Simulation summary

formula; case; functional; remark; result
Ga2O3 in the amorphous phase; "O atom (neighbours Ga at 1.90 Å (which has 4 O), Ga at 1.94 Å (4 O), Ga at 1.98 Å (5 O); 1.47 Å from the defect) at an O vacancy (charge +2; the missing O was bonded to 4 Ga; nearest metals Ga at 2.1 Å, Ga at 2.1 Å, Ga at 2.3 Å, Ga at 2.4 Å and Ga at 3.1 Å), 1 eV broadening, energy scale calibrated to ZnO's measured peak"; LAK with a full core hole on r2SCAN geometries; "not checked against measurements; a learned potential made the glass"; "X-ray absorption cross-section σ at O K-edge peak 1 of 3 1.44 Mb; O K-edge absorption cross section at the 2nd of 3 peaks 0.53 Mb; O K-edge absorption cross section at the 3rd of 3 peaks 0.64 Mb"
amorphous In-Ga oxide (In:Ga = 1:1); O atom (neighbours Ga at 1.82 Å (which has 4 O), Ga at 1.86 Å (4 O), In at 2.15 Å (6 O)), defect-free, quenched sample 5, 1 eV broadening, energy scale calibrated to ZnO's measured peak; r2SCAN with a full core hole; "not checked against measurements; a learned potential made the glass"; "X-ray absorption cross-section σ at O K-edge peak 1 of 3 0.87 Mb; O K-edge absorption cross section at the 2nd of 3 peaks 1.00 Mb; O K-edge absorption cross section at the 3rd of 3 peaks 0.76 Mb"
amorphous In-Ga oxide (In:Ga = 3:1); O atom (neighbours In at 2.19 Å (which has 6 O), In at 2.23 Å (6 O), In at 2.29 Å (6 O), In at 2.36 Å (6 O)), defect-free, quenched sample 6, 1 eV broadening, energy scale calibrated to ZnO's measured peak; LAK with a full core hole on r2SCAN geometries; "not checked against measurements; a learned potential made the glass"; "X-ray absorption cross-section σ at O K-edge peak 1 of 4 0.98 Mb; O K-edge absorption cross section at the 2nd of 4 peaks 0.89 Mb; O K-edge absorption cross section at the 3rd of 4 peaks 0.39 Mb; O K-edge absorption cross section at the 4th of 4 peaks 0.34 Mb"
amorphous In-Ga oxide (In:Ga = 2:1); O atom (neighbours In at 2.04 Å (which has 4 O), In at 2.14 Å (6 O), In at 2.22 Å (6 O)), defect-free, quenched sample 6, rearranged to a lower form, 1 eV broadening, energy scale calibrated to ZnO's measured peak; LAK with a full core hole on r2SCAN geometries; "not checked against measurements; a learned potential made the glass"; "X-ray absorption cross-section σ at O K-edge peak 1 of 3 0.98 Mb; O K-edge absorption cross section at the 2nd of 3 peaks 0.71 Mb; O K-edge absorption cross section at the 3rd of 3 peaks 0.42 Mb"